First-principles data

[LAK on r2SCAN geometries] amorphous InGaZnO4 generated with a cooling rate of 270 K/ps, Zn atom (bonded to 5 O; 2.17 Å from the defect) at an O vacancy (charge +2; the missing O was bonded to 3 In and 1 Zn; nearest metals In at 1.8 Å, Zn at 2.2 Å, In at 2.4 Å, In at 2.6 Å and Zn at 3.3 Å) (remark: such values missed their lab check; a learned potential made the glass; includes a lasting rearrangement of the glass): ⁶⁷Zn quadrupole coupling C_Q (eQV_zz/h) = 19.3 MHz